Computed values

- Sr2ZrNbO6 (P4/mmm): MACE-MPA-0 (machine-learned potential) lowest optical phonon at the zone centre (negative if imaginary) -80.52 cm⁻¹
- ZnCdC2S6 (R-3): PET-OMat-S (machine-learned potential) lowest optical phonon at the zone centre (negative if imaginary) -64.55 cm⁻¹
- indium gallium antimonide InGaSb2 (P3m1), -1% axial strain in the [11-20] direction: PET-OMat-S (machine-learned potential) lowest optical phonon at the zone centre (negative if imaginary) 31.64 cm⁻¹
- In5P2As3 (R3m): DFT (PBEsol) lowest optical phonon at the zone centre (negative if imaginary) 32.22 cm⁻¹